Calculated properties

Within r2SCAN+rVV10 with HSE06 band edges, the cubic LaNi$_{2}$(111)/hexagonal MoTe$_{2}$(0001) contact (remark: this method failed a lab check: a barrier's change between two metals on one substrate) is found to have an electron barrier of 0.32 eV and a hole barrier of 0.89 eV. Within r2SCAN with HSE06 band edges, the GaN(10$\bar{1}$0)–WB$_{2}$ interface (remark: this method failed its lab check) is found to have an electron barrier of 0.57 eV and a hole barrier of 2.58 eV. Within r2SCAN with HSE06 band edges, the Si(111)–CoSi$_{2}$ interface, with B segregated at the interface (remark: this method failed its lab check) is found to have an electron barrier of 0.98 eV and a hole barrier of 0.14 eV. Y2C on AlN(000-1) was studied in r2SCAN with HSE06 band edges (remark: this method failed its lab check), where its electron barrier equals 1.75 eV and its hole barrier equals 3.86 eV. P63/mmc Dy(0001) on P-1 In4Sn3O12(01-1) was studied in r2SCAN+rVV10 with HSE06 band edges (remark: this method failed a lab check: a barrier's change between two metals on one substrate; 4f levels left out), where its electron barrier equals -0.52 eV and its hole barrier equals 3.30 eV. Within r2SCAN+rVV10 with HSE06 band edges, Pd(001) deposited on ZrO$_{2}$(111) (baddeleyite structure) is found to have an electron barrier of 1.95 eV. Within r2SCAN with HSE06 band edges, the c-BN(110)–ZrGe$_{2}$ interface (remark: this method failed its lab check) is found to have an electron barrier of 2.48 eV and a hole barrier of 3.30 eV. Within r2SCAN+rVV10 with HSE06 band edges, Pm-3m HoHg(100) on Pm-3m Mg3NF3(100) (remark: this method failed a lab check: a barrier's change between two metals on one substrate; 4f levels left out) is found to have an electron barrier of 1.55 eV and a hole barrier of 3.93 eV.